Simulation summary

r2SCAN meta-GGA predicts that Nb2RuB2H in P4/mbm has a net spin moment of 0.00 μB/atom.